PtVO<sub>4</sub> (I4<sub>1</sub>md) by r²SCAN => E<sub>coh</sub> (SOC) 5.19 eV/atom
MgTa<sub>2</sub>O<sub>6</sub> (magnesium tantalate) (Pmn2<sub>1</sub>) by r²SCAN => E<sub>coh</sub> (SOC) 6.81 eV/atom
La<sub>2</sub>HfO<sub>5</sub> (Pnma) by r²SCAN => E<sub>coh</sub> (SOC) 7.26 eV/atom
Mg<sub>3</sub>WO<sub>6</sub> (R-3) by r²SCAN => E<sub>coh</sub> (SOC) 5.72 eV/atom
WO<sub>3</sub> (tungsten trioxide) (Cmcm) by r²SCAN => E<sub>coh</sub> (SOC) 6.32 eV/atom; vs measured: WO3 (P21/c): cohesive energy = 2439.8 kJ/mol (atomisation enthalpy at 298 K)
LaTaO<sub>4</sub> (lanthanum tantalate) (C2/c) by r²SCAN => E<sub>coh</sub> (SOC) 7.30 eV/atom
Hf3TiO8 (I-42m) by r²SCAN => E<sub>coh</sub> (SOC) 7.43 eV/atom
ordered Ta<sub>1.8</sub>Nb<sub>0.2</sub>O<sub>5</sub> (I-4) by r²SCAN => E<sub>coh</sub> (SOC) 7.21 eV/atom
LiOsF6 (R-3) by r²SCAN => E<sub>coh</sub> (SOC) 4.20 eV/atom
PtP<sub>2</sub>O<sub>6</sub>F<sub>2</sub> (P-3) by r²SCAN+rVV10 => E<sub>coh</sub> (SOC) 4.88 eV/atom
Hf3N4 (C2/m) by r²SCAN => E<sub>coh</sub> (SOC) 7.19 eV/atom
Na<sub>2</sub>PtC<sub>2</sub> (P-3m1) by r²SCAN => E<sub>coh</sub> (SOC) 4.62 eV/atom